First-principles data

Compound, Symmetry, Case, Theory, Remark, Result
orthorhombic IrTa, Pmma, -, TASK, not checked against measurements; the lattice has imaginary phonons at 295 K in one or more functionals, "product of bulk resistivity and electron mean free path for current along a, with constant mean free path 12.2 ×10⁻¹⁶ Ω m²; ρλ along the b axis at constant λ 6.59 ×10⁻¹⁶ Ω m²; ρ₀λ product along c (constant mean free path approximation) 9.99 ×10⁻¹⁶ Ω m²; orientation-averaged ρ₀λ figure of merit in the constant-mean-free-path approximation 8.98 ×10⁻¹⁶ Ω m²"
hexagonal Mg3Pt, P6_3cm, r2SCAN-relaxed structure, HSE06, -, "product of bulk resistivity and electron mean free path for current along a, with constant mean free path 14.1 ×10⁻¹⁶ Ω m²; ρ₀λ product along c (constant mean free path approximation) 13.1 ×10⁻¹⁶ Ω m²; resistivity times electron mean free path (same λ for all states, from the directional mean of the conductivity) 13.8 ×10⁻¹⁶ Ω m²"